Computed values

With r2SCAN meta-GGA, we obtain for Ba$_{2}$TbNbO$_{6}$ [I4/m] a net spin moment of 0.60 μB per atom.
With r2SCAN meta-GGA, we obtain for the (110) face of Nb$_{2}$W$_{6}$Mo$_{3}$ [C2/m] (8.8-Å-thick slab) a mean NN distance of 2.660 Å, a vertical distance between the film's topmost and bottommost nuclei of 8.256 Å and a minimum atomic pair distance r$_{min}$ of 2.614 Å.